monoclinic Ca4Ir4LaY3Zn4 in C2; r2SCAN; mean bond length at the La site for 7-fold coordination: 3.082 Å; mean bond length at the Y site for 7-fold coordination: 3.027 Å
BaIn2O4 in I41/amd, F substituting for O, 1 in 16; PBEsol; substitutional energy: -0.5 eV
monoclinic AlGa2InSe6 (110) in C2/c, 8.4 Å slab; HSE06; ionisation energy: 6.4 eV
monoclinic Ni2Si4Ti3 in C2/m, Co substituting for Ni (Co_Ni), 1/8 substitution; r2SCAN; cell parameter a: 9.392 Å; lattice parameter b: 3.810 Å; lattice constant c: 7.289 Å; doped-site bond distance d_avg, averaged over the 4 nearest neighbours: 2.225 Å; relative variation of the volume per atom: 0.164 %
monoclinic O8SrV3 in C2/m; SevenNet-l3i5 (machine-learned potential); V/N: 15 Å^3/atom
monoclinic AlN7Sc6 (100) in C2/m, 9.8 Å slab; HSEsol; theoretical E_gap: 1.7 eV
hexagonal GeNbPd in P-62m, neutral Pd-on-Ge antisite (Pd_Ge) (next to 6 Nb and 3 Pd), 27 atoms per supercell; r2SCAN+SOC; D(E) averaged from about 0.4 eV below to about 0.4 eV above EF: 0.663 states/eV per atom
Au4In2SnSb in I4/mmm, (100) surface, 14.0 Å film; HSE06 (remark: doubtful: it includes the strain energy of another functional's geometry); surface energy: 0.4 J/m2